compound  space group  system  method  remark  result
solid Fe(C7H7O)2 (C7H7O has SMILES CC([O-])=C1C=CC=C1)  -  molecular crystal, space group P21/c, 4 formula units per primitive cell  rev-vdW-DF2  -  mean Fe-C bond length 2.038 Å; shortest intermolecular O-H contact 2.37 Å; shortest intermolecular C-C contact 3.31 Å; shortest intermolecular H-H contact 2.21 Å; shortest intermolecular Fe-C contact 4.39 Å
Mo(100) surface carrying 7.6 adsorbed chlorine atoms per nm², with no termination before adsorption  -  removal of one surface atom as Mo(g), 0.79 nm² cell  rev-vdW-DF2//r2SCAN+rVV10  not checked against measurements; an upper bound; r2SCAN+rVV10's magnetism here may be an artefact  removal energy (at the easiest site found, with any ligands taken from the surface) 7.09 eV
(101) surface of α-cristobalite SiO2 with 4.9 Q³ silanols/nm²  -  band of the bend of OH bonded to Hf and Si (mixed with the bend of OH bonded to Si; motion of the slab's own bonds; the higher in wavenumber of 2 such; 2 modes per cell) at the reacting site before the step Hf-O-H* + ZrCl4 → Hf-O-ZrCl3* + HCl (earlier: HfCl4 binds at O-H and loses Cl as HCl, then H2O replaces the grafted group's Cl with OH, releasing HCl (three times)), 1.6 nm² cell  rev-vdW-DF2  not checked against measurements  infrared intensity (per cell, field normal to the surface) 18 km/mol
prereaction complex for HfI4(g) + SiH3OH(g) → Hf(OSiH3)I3(g) + HI(g)  -  singlet; second reactant: a molecular model of a lone silanol, in its smallest model; surface modeled: silica  ωB97X-D3(BJ)  -  Hf-I distance (bond that the reaction breaks) 2.71 Å; Hf-I Mayer bond order (bond that the reaction breaks) 1.03; H-O distance (bond that the reaction breaks) 0.97 Å; H-O Mayer bond order (bond that the reaction breaks) 0.89; Hf-O distance (bond that the reaction forms) 2.29 Å; Hf-O Mayer bond order (bond that the reaction forms) 0.35
isolated system of one neutral niobium atom and one neutral bismuth atom  -  lowest electronic state found, head-on collision, by centre-of-mass energy  scalar-relativistic ωB97M-V  not checked against measurements; lacks spin-orbit coupling, which matters here  distance of closest approach (at 1 eV) 2.108 Å; distance of closest approach (at 3 eV) 2.014 Å; distance of closest approach (at 10 eV) 1.821 Å; distance of closest approach (at 30 eV) 1.579 Å; distance of closest approach (at 100 eV) 1.273 Å
amorphous oxide of In and Zn in the atomic ratio 1:1  -  Zn atom (neighbours O at 1.93, 1.99 and 1.99 Å; nearest metal Zn at 2.83 Å; 1.96 Å from the defect) at an O vacancy (charge +1; the missing O was bonded to 1 In and 2 Zn; nearest metals Zn at 1.7 Å, Zn at 2.0 Å, In at 2.4 Å, In at 3.4 Å and Zn at 3.6 Å)  r²SCAN  not checked against measurements; a learned potential made the glass; the structure isn't a minimum in HSE06; it may ionize in a larger cell; the isotropic part lacks core polarization; this form is never the stable one in HSE06  isotropic ⁶⁷Zn hyperfine coupling 175 MHz; principal ⁶⁷Zn hyperfine value (smallest in size) 165 MHz; principal ⁶⁷Zn hyperfine value (middle in size) 168 MHz; principal ⁶⁷Zn hyperfine value (largest in size) 192 MHz
amorphous In-Ga-Zn-O (In:Ga:Zn = 1:1:2)  -  Ga atom (bonded to 4 O; 3.84 Å from the defect) at an O vacancy (charge +2; the missing O was bonded to 2 In and 2 Zn; nearest metals Zn at 1.7 Å, In at 2.6 Å, Ga at 3.0 Å, Zn at 3.1 Å and Zn at 3.2 Å)  HSE06 on r2SCAN geometries  such values missed their lab check; a learned potential made the glass; includes a lasting rearrangement of the glass  quadrupole coupling C_Q of ⁷¹Ga -24.3 MHz
gas-phase reaction SiF3(NHEt) → SiF3(NH2) + C2H4  -  -  transition-state theory on ωB97M-V//PBE0-D3(BJ)  not checked against measurements  log10 of the high-pressure rate constant in s⁻¹ (200 °C) -21.3; log10 of the high-pressure rate constant in s⁻¹ (300 °C) -15.2; log10 of the high-pressure rate constant in s⁻¹ (400 °C) -10.9
rutile-structured TiO2 with Ti-site co-substitution of 1 Al and 1 Ta per 8-f.u. supercell  -  lowest arrangement found, (101) film clamped to the lattice of SnO2, space group P1, the ideal rutile cell's axes, single domain at 0 K and fixed strain  LDA  the same calculation in r2SCAN+rVV10 missed its lab check; for one orientation of the dopants; undoped rutile TiO2 comes out much too soft  mean static permittivity 113; static permittivity normal to the film 88.9; static permittivity along a 133; static permittivity along b 110; static permittivity along c 96.0
the gas-phase dissociative electron attachment e⁻ + RuOF4 → RuOF3⁻ + F  -  -  B2GP-PLYP-D3(BJ)//ωB97X-D3(BJ)  not checked against measurements; a ground state's spin is unsure  thermochemical threshold energy at 0 K -0.27 eV
AsGeSe  Pnna  interstitial Si (Si_i)  DD-RSH-CAM  a lower state may be missing; the guest may have taken a host atom's site; this method missed its lab check  transition level above valence band (+1/0) 1.17 eV; transition level below conduction band (+1/0) 1.31 eV
cation-anion co-doped bulk AlN in the graphite-like hexagonal phase (sheets held planar, Mg replacing 2.08% of cations and O replacing 2.08% of anions)  -  stress-free, one quasi-random Al47MgN47O cell  LDA  not checked against measurements  lattice constant a 3.279 Å; lattice constant c 4.108 Å